bare TiN(100), reaction Mo(CO)6 → Mo(CO)5* + CO* at a full inhibitor layer of benzenethiol (bound by PhSH → C6H5S* + ½ H2; 2.8 per nm²), 1.78 nm² cell, gas at 10 Pa
functional: transition-state theory on optB88-vdW//r2SCAN+rVV10
remark: not checked against measurements; from a constrained structure, not a true saddle; its electronic state is in doubt; the inhibitors move aside, over an unknown barrier; with estimated vibrations
base-10 logarithm of the unimolecular rate constant from the adsorbed state in s⁻¹ at 250 °C: -2.1

wz-CoO(0001) with 5.7 bridging OH nm⁻², as a model of the native oxide on cobalt, reaction [C6H6N]* + Ru(tmm)(CO)3 → [C6H6N]Ru(tmm)(CO)2* + CO (Ru(tmm)(CO)3 = tricarbonyl(trimethylenemethane)ruthenium) at a full inhibitor layer of aniline (bound by aniline + OH* → C6H6N* + H2O; 3.6 per nm²), less one molecule per cell,, lateral cell area 1.40 nm², under 10 Pa of gas
functional: transition-state theory on HSE06-D3(BJ)//r2SCAN+rVV10
remark: not checked against measurements; a higher saddle may lie on the way; from a constrained structure, not a true saddle; the constraint may raise the top; with estimated vibrations
base-10 logarithm of the unimolecular rate constant from the adsorbed state in s⁻¹ at 250 °C: -24.3

Ru(0001), with a quarter layer of O in hcp hollows (2×2), reaction [C6H5N]* + Hf(NMe2)4 → NMe2* + [C6H5N]Hf(NMe2)3 (Hf(NMe2)4 = tetrakis(dimethylamido)hafnium) at a full inhibitor layer of aniline (bound by aniline → C6H6N* + ½ H2; 4.0 per nm²), less one molecule per cell,, 1.76 nm² cell, gas at 10 Pa
functional: transition-state theory on rev-vdW-DF2//r2SCAN+rVV10
remark: not checked against measurements; the top may be a constrained point on the way into the layer; what leaves is a radical; with estimated vibrations
base-10 logarithm of the per-site net rate in s⁻¹ at 150 °C, assuming no competing reactions: -26.9
base-10 logarithm of the per-site net rate in s⁻¹ at 250 °C, assuming no competing reactions: -22.9
base-10 logarithm of the per-site net rate in s⁻¹ at 350 °C, assuming no competing reactions: -20.0

amorphous HfO2 surface with an OH density of 6.7 nm⁻², reaction [C3H3N2]H* + Hf(NMe2)4 → [C3H3N2]Hf(NMe2)3* + HNMe2 (Hf(NMe2)4 = tetrakis(dimethylamido)hafnium) at a full inhibitor layer of imidazole (bound by imidazole + OH* → C3H3N2* + H2O; 3.3 per nm²), less one molecule per cell,, 1.19 nm² supercell
functional: ωB97M-V//r2SCAN+rVV10
remark: not checked against measurements; an unconfirmed saddle; one patch of a glass that a learned potential made; other bonds change too
transition-state level, with the zero of energy at the separated reactants: -1.18 eV
ΔE‡ (from the adsorbed state): 0.24 eV